## delta-GaSe (space group P63mc), sheet, 2 layers
PBE+D3(BJ) results
reciprocal of the direction-averaged inverse hole effective mass: 2.056 mₑ